Within DFT (r2SCAN), Ru2MgY2 [P4/mbm, #127] is found to have a principal EFG component Vzz at the Y site of 6.35 ×10²¹ V/m², an EFG asymmetry (Y) of 0.99, a principal EFG component Vzz at the Mg site of 2.69 ×10²¹ V/m², an EFG asymmetry (Mg) of 0.00, a magnitude of the Mg quadrupole coupling constant of 12.9 MHz and a highest ν_NQR(Mg) of 3.88 MHz.
SrZnAl2 [Cmcm] was studied in DFT (r2SCAN), where its plasma frequency equals 4.15 eV, its rms band velocity at the Fermi level equals 6.98 ×10⁵ m/s, its λ × ρ0 equals 20.9 ×10⁻¹⁶ Ω m², its minimum plasma frequency equals 4.07 eV, its plasma frequency along the direction where it is highest equals 4.22 eV and its resistivity–mean free path product along the best axis equals 19.2 ×10⁻¹⁶ Ω m².
Within r2SCAN+rVV10, AmNa3Cl6 [R3, #146] is found to have a minimum americium–chlorine bond distance d_min of 2.71 Å and a minimum sodium–chlorine bond distance d_min of 2.73 Å.
URb2Se3S [Immm, #71] was studied in r2SCAN+rVV10 shifted to the HSE06 gap, where its computed blueshift of the absorption onset from the bandgap equals 0.13 eV, its direct absorption edge (α = 10 μm⁻¹) equals 1.31 eV, its direct absorption coefficient at 589 nm equals 24 per μm and its ideal solar conversion efficiency of a 0.5 micron thick PV cell without phonon-assisted absorption equals 27.8 %.
Within r2SCAN+U, NbCeBa2O6 [I4/m, #87] is found to have a ⟨V_Bader⟩(Ba) of 23.6 Å^3, a ⟨V_Bader⟩(Ce) of 17.0 Å^3, a ⟨V_Bader⟩(Nb) of 8.9 Å^3 and a ⟨V_Bader⟩(O) of 14.4 Å^3.
Within hybrid DFT (HSE06), Ra2AgF6 [Cmce] is found to have a computed min. direct gap of 2.91 eV and a computed band-gap energy (incl. SOC) of 2.69 eV.
ZrBi2S5 [Cmcm, #63] was studied in r2SCAN shifted to the HSE06 gap with spin–orbit coupling, where its computed blueshift of the absorption onset from the bandgap equals 0.20 eV, its direct absorption edge (α = 10 μm⁻¹) equals 1.94 eV, its direct absorption coefficient at 589 nm equals 16 per μm and its ideal solar conversion efficiency of a 0.5 micron thick PV cell without phonon-assisted absorption equals 24.6 %.
Within DFT (r2SCAN), HoAlTeO6 [P-31c] is found to have a volume per atom of 11.7 Å3/atom.